{"formula": "V2WRu9", "sg": "R3m", "xc": "r2SCAN", "elastic modulus c11 [GPa]": 501, "elastic modulus c12 [GPa]": 226, "elastic modulus c13 [GPa]": 184, "elastic modulus c33 [GPa]": 525, "elastic modulus c44 [GPa]": 127, "elastic modulus c14 [GPa]": -16.2}
{"formula": "Rb2AgCl3", "sg": "Pnma", "xc": "r2SCAN+rVV10 shifted to the HSE06 gap", "refractive index extrapolated to infinite wavelength": 1.67, "ε∞": 2.80, "n(589 nm)": 1.70, "long-wavelength Δn": 0.019, "birefringence at 589 nm": 0.023, "νd": 40}
{"formula": "La4TiO4Se4", "sg": "C2/m", "xc": "r2SCAN", "average Bader charge of La [e]": 2.03, "average Bader charge of Ti [e]": 1.99, "average Bader charge of O [e]": -1.32, "average Bader charge of Se [e]": -1.20}
{"formula": "BaRhZn2Ge", "sg": "P4/mmm", "xc": "r2SCAN", "principal component of the electric field gradient at the zinc site [×10²¹ V/m²]": -12.9, "quadrupole asymmetry parameter for zinc": 0.24, "absolute value of the nuclear quadrupole coupling constant of zinc [MHz]": 38.1, "highest pure quadrupole resonance frequency of zinc [MHz]": 11.3, "principal component of the electric field gradient at the germanium site [×10²¹ V/m²]": -20.9, "quadrupole asymmetry parameter for germanium": 0.00}
{"formula": "Fr2B12H12", "sg": "Fm-3", "xc": "r2SCAN", "principal component of the electric field gradient at the francium site [×10²¹ V/m²]": 0.00, "principal component of the electric field gradient at the boron site [×10²¹ V/m²]": -0.69, "quadrupole asymmetry parameter for boron": 0.03, "absolute value of the nuclear quadrupole coupling constant of boron [MHz]": 0.680, "highest pure quadrupole resonance frequency of boron [MHz]": 0.340, "principal component of the electric field gradient at the hydrogen site [×10²¹ V/m²]": 1.98}
{"formula": "C6H7NO6S2", "sg": "P-1", "xc": "r2SCAN+rVV10", "density-of-states mass of conduction electrons [m0]": 4.9, "effective conduction band density of states (300 K) [per cm³]": 2.7e+20, "energy difference between the first and second conduction bands [eV]": 0.11, "valence-band hole effective mass [m0]": 16, "density of states effective mass of holes [m0]": 15, "valence-band effective DOS at 300 K [per cm³]": 1.5e+21}
{"formula": "SrAu4Ga2Al", "sg": "R-3m", "xc": "r2SCAN", "CIELAB lightness L*": 85, "a* value": -1, "color parameter b*": 1, "metric chroma C*ab": 1}
{"formula": "Pd2Pt9Sb", "sg": "P4/mmm", "xc": "r2SCAN", "computed E_gap [eV]": 0.00}
{"formula": "La2Ni3PdSn4", "sg": "P-4m2", "xc": "r2SCAN", "ε″ (interband, 0.5 eV)": 58, "ε″ (interband, 0.75 eV)": 31, "ε″ (interband, 1 eV)": 24, "ε″ (interband, 1.25 eV)": 17, "ε″ (interband, 1.5 eV)": 15, "ε″ (interband, 2 eV)": 14}
{"formula": "CaRh6Ge3Sb", "sg": "P-6m2", "xc": "r2SCAN", "E_form [eV per atom]": -0.66}
{"formula": "Mg4Al3", "sg": "P63/m", "xc": "r2SCAN", "number of 3p electrons per aluminum atom in filled states": 2.8, "centroid of the occupied Al 3p PDOS (EF = 0) [eV]": -3.28}
{"formula": "Zr4PtCu", "sg": "P4/mmm", "xc": "r2SCAN", "E_form [eV per atom]": -0.44}
{"formula": "Ir2InB", "sg": "Imm2", "xc": "r2SCAN", "shortest Ir–B distance [Å]": 2.15, "shortest Ir–In distance [Å]": 2.80}
{"formula": "CsNa3Li12Ge4O16", "sg": "I4/m", "xc": "r2SCAN", "bulk modulus B0 [GPa]": 72}
{"formula": "LaAg3Se3", "sg": "R-3", "xc": "HSE06", "computed E_gap [eV]": 1.83}
{"formula": "CaAgPaS4", "sg": "Imma", "xc": "HSE06", "computed smallest valence-to-conduction band separation at the same k-point [eV]": 2.78, "computed energy gap including spin-orbit interaction [eV]": 2.60, "computed direct gap Eg,dir with spin-orbit coupling included [eV]": 2.65}
{"formula": "Sc6Ag2CO", "sg": "Fm-3m", "xc": "r2SCAN", "d ln μ/d ln V of the magnetic moment μ": -0.19, "K [GPa]": 104}
{"formula": "Na3Ag3CdCl8", "sg": "R-3m", "xc": "r2SCAN", "principal component of the electric field gradient at the sodium site [×10²¹ V/m²]": 0.16, "quadrupole asymmetry parameter for sodium": 0.08, "absolute value of the nuclear quadrupole coupling constant of sodium [MHz]": 0.402, "highest pure quadrupole resonance frequency of sodium [MHz]": 0.201, "principal component of the electric field gradient at the silver site [×10²¹ V/m²]": -0.82, "quadrupole asymmetry parameter for silver": 0.17}
{"formula": "La7Sn3C2", "sg": "Cmmm", "xc": "r2SCAN", "ε″ (interband, 0.5 eV)": 33, "ε″ (interband, 0.75 eV)": 25, "ε″ (interband, 1 eV)": 18, "ε″ (interband, 1.25 eV)": 16, "ε″ (interband, 1.5 eV)": 19, "ε″ (interband, 2 eV)": 19}
{"formula": "RhIrO4", "sg": "Cmmm", "xc": "r2SCAN", "G [GPa]": 107, "modulus of elasticity [GPa]": 284, "Poisson ratio (ν)": 0.33, "mass per unit volume [g/cm3]": 9.46, "K [GPa]": 272, "elastic anisotropy index Aᵁ": 3.1}
{"formula": "Sr6RhPd2", "sg": "P21/c", "xc": "r2SCAN", "number of 4d electrons per rhodium atom in filled states": 9.2, "centroid of the occupied Rh 4d PDOS (EF = 0) [eV]": -1.69, "number of 4d electrons per palladium atom in filled states": 9.8, "centroid of the occupied Pd 4d PDOS (EF = 0) [eV]": -2.49}
{"formula": "Zr2PdZn6", "sg": "P-3m1", "xc": "r2SCAN", "principal component of the electric field gradient at the zirconium site [×10²¹ V/m²]": 4.40, "quadrupole asymmetry parameter for zirconium": 0.00, "absolute value of the nuclear quadrupole coupling constant of zirconium [MHz]": 18.7, "highest pure quadrupole resonance frequency of zirconium [MHz]": 5.62, "principal component of the electric field gradient at the palladium site [×10²¹ V/m²]": 2.36, "quadrupole asymmetry parameter for palladium": 0.00}
{"formula": "Ba5RhAu2", "sg": "C2/c", "xc": "r2SCAN", "mean atoms-in-molecules (AIM) basin volume for Ba [Å³]": 35.9, "mean atoms-in-molecules (AIM) basin volume for Rh [Å³]": 39.1, "mean atoms-in-molecules (AIM) basin volume for Au [Å³]": 48.1}
{"formula": "C10H8Br2N2Zn", "sg": "P-1", "xc": "r2SCAN+rVV10", "hole eff. mass (a direction) [m0]": 1.7}